Simulation summary

Calculations on Cu$_2$AlSe$_3$ in No. 44 with r2SCAN+rVV10 yield a ρ$_{calc}$ of 5.17 g/cc, an energy relative to the most stable decomposition products of -1 meV atom⁻¹, a cohesive energy of 3.91 eV/atom and a total density of states (TDOS) at E$_F$ of 0.52 per eV per atom.

Calculations on Ga14AlWO24 in P1 with DFT (r2SCAN) yield a ρ$_{calc}$ of 6.14 g/cc, an energy relative to the most stable decomposition products of 59 meV atom⁻¹ and a cohesive energy of 5.08 eV/atom.

Calculations on CaAg$_2$Zn$_3$ in No. 191 with DFT (r2SCAN) yield a ρ$_{calc}$ of 6.79 g/cc, an energy relative to the most stable decomposition products of -1 meV atom⁻¹, a cohesive energy of 2.28 eV/atom and a total density of states (TDOS) at E$_F$ of 0.39 per eV per atom.

With DFT (r2SCAN), we obtain for Sc₃AuN in Pm3̄m a ρ$_{calc}$ of 6.82 g/cc, an energy relative to the most stable decomposition products of 44 meV atom⁻¹, a cohesive energy of 5.35 eV/atom and a total density of states (TDOS) at E$_F$ of 1.21 per eV per atom.

Calculations on ZnMnSi$_2$O$_6$ in No. 15 with r2SCAN+rVV10 yield a ρ$_{calc}$ of 4.00 g/cc, an energy relative to the most stable decomposition products of 7 meV atom⁻¹ and a cohesive energy of 5.74 eV/atom.

Calculations on Sc$_8$C$_3$N in No. 166 with r2SCAN+rVV10 yield a ρ$_{calc}$ of 3.33 g/cc, an energy relative to the most stable decomposition products of -1 meV atom⁻¹, a cohesive energy of 5.96 eV/atom and a total density of states (TDOS) at E$_F$ of 0.40 per eV per atom.

With r2SCAN+rVV10, we obtain for CaCo$_2$P$_2$ in No. 139 (spin polarization neglected) a ρ$_{calc}$ of 5.38 g/cc, a cohesive energy of 4.69 eV/atom and a total density of states (TDOS) at E$_F$ of 0.856 per eV per atom.

Calculations on Nb3Cr3N in Fd-3m with DFT (PBEsol) yield a ρ$_{calc}$ of 8.14 g/cc, an energy relative to the most stable decomposition products of 15 meV atom⁻¹ and a total density of states (TDOS) at E$_F$ of 1.11 per eV per atom.

With r2SCAN+rVV10, we obtain for Au(SO$_3$)Cl in No. 2 a ρ$_{calc}$ of 5.10 g/cc, an energy relative to the most stable decomposition products of 171 meV atom⁻¹ and a cohesive energy of 3.50 eV/atom.

With DFT (r2SCAN), we obtain for Heusler Ir$_2$MnGa a ρ$_{calc}$ of 15.25 g/cc, an energy relative to the most stable decomposition products of -20 meV atom⁻¹, a cohesive energy of 5.56 eV/atom and a total density of states (TDOS) at E$_F$ of 0.28 per eV per atom.

Calculations on TlCu$_3$S$_3$ in No. 223 with DFT (r2SCAN) yield a ρ$_{calc}$ of 6.11 g/cc, an energy relative to the most stable decomposition products of 4 meV atom⁻¹, a cohesive energy of 3.56 eV/atom and a total density of states (TDOS) at E$_F$ of 0.64 per eV per atom.

Calculations on Ag$_2$CdGeTeS$_3$ in No. 8 with r2SCAN+rVV10 yield a ρ$_{calc}$ of 5.31 g/cc, an energy relative to the most stable decomposition products of 41 meV atom⁻¹ and a cohesive energy of 3.27 eV/atom.

With DFT (r2SCAN), we obtain for Mn$_4$Co$_8$Ga$_3$As in No. 166 a ρ$_{calc}$ of 8.82 g/cc, an energy relative to the most stable decomposition products of 0 meV atom⁻¹, a cohesive energy of 4.12 eV/atom and a total density of states (TDOS) at E$_F$ of 0.48 per eV per atom.

Calculations on VZnAl$_2$ in No. 123 with DFT (r2SCAN) yield a ρ$_{calc}$ of 4.90 g/cc, an energy relative to the most stable decomposition products of 44 meV atom⁻¹, a cohesive energy of 3.55 eV/atom and a total density of states (TDOS) at E$_F$ of 0.34 per eV per atom.

Calculations on SrCu5P3 in Cmcm with DFT (r2SCAN) yield a ρ$_{calc}$ of 6.10 g/cc, an energy relative to the most stable decomposition products of -4 meV atom⁻¹, a cohesive energy of 3.91 eV/atom and a total density of states (TDOS) at E$_F$ of 0.35 per eV per atom.

Calculations on Co$_5$Al$_6$ in No. 164 with DFT (r2SCAN) yield a ρ$_{calc}$ of 5.64 g/cc, an energy relative to the most stable decomposition products of 65 meV atom⁻¹, a cohesive energy of 4.55 eV/atom and a total density of states (TDOS) at E$_F$ of 0.46 per eV per atom.